Calculated properties

DFT-PBE gives ordered Ga₀.₅Al₀.₅N (P3m1) (ordered, space group P3m1, 50% unlike pairs) (remark: doubtful: it includes the strain energy of another functional's geometry) a ΔE relative to the P3m1 ordered structure (33% unlike pairs) of 0.012 meV/atom.